* methylated amorphous SiO$_2$ as a model for SiOCH, with 2.8 Si–CH$_3$ nm⁻² and 1.4 OH nm⁻², bis(ethylcyclopentadienyl)ruthenium adsorbed on a full inhibitor layer of butyl(dimethylamino)dimethylsilane (bound by SiMe2(nBu)(NMe2) + H* → SiC6H15* + C2H7N; 0.7 per nm²), A = 1.45 nm², P = 10 Pa: transition-state theory on r2SCAN+rVV10 (remark: not checked against measurements; one patch of a glass that a learned potential made; the slab may have a lower form; with estimated vibrations) lg θ$_{eq}$ for molecular adsorption at 250 °C, with no reactions considered -8.5